Computed values

Within r2SCAN shifted to the HSE06 gap, CsEu(SeO4)2 in No. 148 is found to have a zero-frequency electronic refractive index of 1.63, a clamped-ion dielectric permittivity ε(∞) of 2.67, a n(589 nm) of 1.66, an optical birefringence (λ → ∞) of 0.026, a Δn(589 nm) of 0.033 and a V-number of 28.
Within r2SCAN shifted to the HSE06 gap, silver vanadium oxide (AgVO3) in No. 11 is found to have a zero-frequency electronic refractive index of 2.12, a clamped-ion dielectric permittivity ε(∞) of 4.49, a n(589 nm) of 2.23, an optical birefringence (λ → ∞) of 0.149, a Δn(589 nm) of 0.142 and a photon energy hν at the 1 per micron onset of direct absorption of 3.02 eV.